{"compound": "Zr2MnFe3", "space_group": "P63/mmc", "system": "(21-30) surface", "method": "r²SCAN", "vacuum work function [eV]": 3.72}
{"compound": "Al₃Ir₄Zn", "space_group": "Pmmm", "system": "(112) surface plane", "method": "r²SCAN", "vacuum work function [eV]": 5.09}
{"compound": "Hf2NiP", "space_group": "P21/m", "system": "(111) surface, no spin", "method": "r²SCAN", "vacuum work function [eV]": 3.90}
{"compound": "Al₃NiZr₂", "space_group": "R3̄m", "system": "(123̄2) surface plane", "method": "r²SCAN", "vacuum work function [eV]": 3.90}